First-principles data

[r2SCAN+rVV10 shifted to the HSE06 gap] HfRbH2Cl8 [P-1, no. 2]: calculated E_onset − E_g = 0.12 eV, threshold energy for direct absorption of 10 per micrometer = 2.08 eV, theoretical maximum power conversion efficiency of a 0.5 μm thick solar cell from direct absorption = 21.7 %